DFT results

Compound; Symmetry; Method; Result; observed
hcp Zn; -; DFT (r2SCAN); crystal cohesive energy 1.47 eV/atom; cohesive energy = 131 kJ/mol (heat of sublimation)
Na₂Ga₂GeS₆; Fdd2, No. 43; B3LYP; formation energy from the elements -0.97 eV/atom; -